Simulation summary

[DFT-PBEsol] δ-Al3Ni2, -2% [11-20] uniaxial strain (remark: without LO-TO splitting): highest optical phonon frequency at Γ = 388 1/cm
[DFT-PBEsol] In2Ga2PSb3 (space group Cm), at 4.5 GPa: atomic volume = 27.0 Å^3/atom
[DFT-HSE06] Zn3Al (space group Pm-3m) (remark: doubtful: it includes the strain energy of another functional's geometry): enthalpy of formation = 0.05 eV/atom
[PET-OMat-S (machine-learned potential)] CaNiLiGa (space group R3m): elastic stiffness coefficient c44 = 17.96 GPa, ν (Hill average) = 0.305, polycrystalline longitudinal sound velocity = 4.233 km/s, S-wave velocity of the polycrystalline material = 2.244 km/s, Debye temperature (elastic) = 279.7 K
[DD-r²SCANH] Ba6SeTe3S2 (space group C2): theoretical minimum direct energy gap = 3.176 eV
[PET-OMat-S (machine-learned potential)] MoAlB4 (space group P6/mmm): elastic stiffness coefficient c44 = 68.03 GPa, ν (Hill average) = 0.258, polycrystalline longitudinal sound velocity = 8.987 km/s, S-wave velocity of the polycrystalline material = 5.136 km/s, Debye temperature (elastic) = 828.6 K
[optB86b-vdW] Heusler MnCo2Sb: enthalpy of formation = -0.05 eV/atom
[DFT-HSE06] Lu2Ti2O7 (lutetium titanate) (space group C2/m), +3% strain along the [001] axis, no transverse cell relaxation (remark: without LO-TO splitting): highest optical phonon frequency at Γ = 842 1/cm
[DFT-PBEsol] In4Al3P6Sb (space group Cm): effective mass of electrons = 0.10 m0
[PET-MAD-S 1.6 (machine-learned potential)] MgAl2B2O7 (space group R32): atomic volume = 11.8 Å^3/atom
[DFT-PBEsol] TiPdPtAu (space group I-4m2): Debye temperature (elastic) = 327.2 K
[WC] Li3AgGe2O6 (space group P2_1) (remark: doubtful: it includes the strain energy of another functional's geometry): enthalpy of formation = -1.61 eV/atom